Task: estimate the r²SCAN result for FeW3B4 in Pc.
Answer: energy of formation -0.29 eV per atom

Q: What does r²SCAN give for a neutral vacancy on the arsenic sublattice (site 6 of 8) in monoclinic ordered In₀.₁₂₅Ga₀.₃₇₅Al₀.₅As in Pm, #6 (64-atom supercell)?
A: The mean outward shift of the defect site's first shell of neighbours is -0.246 Å and the largest shift of a host atom is 0.470 Å.